DFT results

SiMe4 adsorbed on fluorinated anatase TiO2(101), with 5.2 terminal F and 5.2 bridging F per nm², coverage 0.86 × 10¹⁴ cm⁻², molecular state by r2SCAN+rVV10 → shortest nonbonded distance from H of the adsorbed species to F of the substrate surface 2.52 Å